Simulation summary

Calculations on orthorhombic Ba3Pb2B3O9Br (C2221) with DFT-r2SCAN yield a high-frequency dielectric constant ε∞ (r2SCAN) of 3.68.

In experiments on Sb2Se3 (Pnma), the electronic permittivity is 13.7 (Sb2S3 type, single crystal, in the basal plane, 300 K, infrared reflectivity). With DFT-r2SCAN, we obtain for antimonselite (Sb2Se3) a high-frequency dielectric constant ε∞ (r2SCAN) of 14.95.